Computed values

According to DD-PBE0 on HSE06 geometries, Cd substituting for Si in 4H-silicon carbide (4H polytype, charge 0, spin 1, on the hexagonal site of Si, about Cs symmetry, nucleus: Si with 4 C at 1.84 to 1.89 Å, 1.84 Å from the atom with the most spin, mean of 2 alike) (remark: the isotropic part lacks core polarization) has an A$_{iso}$(²⁹Si) of 8.98 MHz and an anisotropic ²⁹Si hyperfine constant b (A∥ = a + 2b) of -0.23 MHz.

According to HSE06, the complex formed by substitutional Au and interstitial Mn in silicon-I (charge -1, spin 5/2, about C3v symmetry, nucleus: Si with 4 Si at 2.32 to 2.36 Å, 4.82 Å from the atom with the most spin, mean of 3 alike) (remark: sensitive to the k-mesh; the isotropic part lacks core polarization) has an A$_{iso}$(²⁹Si) of -9.51 MHz and an anisotropic ²⁹Si hyperfine constant b (A∥ = a + 2b) of -0.97 MHz.